Computed values

With HSE06, we obtain for Bi4NbO7Cl3 [Cm, no. 8] a theoretical band gap of 2.29 eV.

With HSE06, we obtain for CaGaSnN3 [Cc, no. 9] a theoretical band gap of 2.57 eV.

Calculations on NaSr3SiS3 [P-1, no. 2] with HSE06 yield a theoretical band gap of 2.26 eV.

With r²SCAN, we obtain for Sr12Be17O29 [F-43m, no. 216] a theoretical band gap of 3.84 eV.